Simulation summary

## NbMoCN (space group P3m1)
PBE results
density of states within about 0.2 eV of the Fermi level: 0.190 states/eV per atom
mean Fermi velocity: 3.558 10⁵ m/s

## Pd2NiPtGe4 (space group Pm), -2.4% biaxial strain in the (001) plane
PBEsol results
density of states within about 0.2 eV of the Fermi level: 0.345 states/eV per atom
energy relative to the unstrained cell: 11.87 meV/atom
mean in-plane stress, positive in tension: -5.152 GPa

## Co2PtSi6 (space group Immm), -1.5% biaxial strain in the (100) plane
PBEsol results
density of states within about 0.2 eV of the Fermi level: 0.284 states/eV per atom
energy relative to the unstrained cell: 5.860 meV/atom
mean in-plane stress, positive in tension: -4.560 GPa

## Ni3Fe (space group R-3m), +1% biaxial strain in the (11-20) plane
LDA results
density of states within about 0.2 eV of the Fermi level: 1.359 states/eV per atom
mean Fermi velocity: 2.542 10⁵ m/s
spin polarisation near the Fermi level: -51.37 %
largest spin moment on one atom: 2.231 μB
experimental value: unstrained Ni3Fe (Cu3Au type (L1_2), Pm-3m): ordered moment 2.97 μB (for Fe, 298 K, neutron diffraction and magnetization)

## 1T-NiTe2 (space group P-3m1)
r²SCAN+rVV10 results
density of states within about 0.2 eV of the Fermi level: 0.510 states/eV per atom
mean Fermi velocity: 5.817 10⁵ m/s

## PtPd2Ni3Si3 (space group Amm2)
PBE results
density of states within about 0.2 eV of the Fermi level: 0.253 states/eV per atom

## Sn2Co (space group I4/mcm)
PBEsol results
density of states within about 0.2 eV of the Fermi level: 0.499 states/eV per atom
Drude plasma energy (mean over directions): 4.527 eV
Drude plasma energy (along c): 3.705 eV
resistivity times mean free path, ρλ (mean over directions): 13.85 10⁻¹⁶ Ω m²
resistivity times mean free path, ρλ (in the basal plane): 12.03 10⁻¹⁶ Ω m²
resistivity times mean free path, ρλ (along c): 19.82 10⁻¹⁶ Ω m²

## TaW2MoP4 (space group Cm), +1.6% biaxial strain in the (001) plane
PBE results
density of states within about 0.2 eV of the Fermi level: 0.456 states/eV per atom

## Pt2Al3 (space group P-3m1)
WC results
density of states within about 0.2 eV of the Fermi level: 0.176 states/eV per atom

## FeB-type TiSi (space group Pnma), -2.4% uniaxial strain along [010]
PBE results
density of states within about 0.2 eV of the Fermi level: 0.342 states/eV per atom
energy relative to the unstrained cell: 5.948 meV/atom
uniaxial stress, positive in tension: -5.010 GPa

## CdLiBi (space group P4/nmm), on the lattice of MgLiBi
r2SCAN results
density of states within about 0.2 eV of the Fermi level: 0.255 states/eV per atom

## Fe2Ni (space group I4/mmm)
PBEsol results
density of states within about 0.2 eV of the Fermi level: 0.809 states/eV per atom
mean Fermi velocity: 3.594 10⁵ m/s
spin polarisation near the Fermi level: -45.12 %
largest spin moment on one atom: 2.590 μB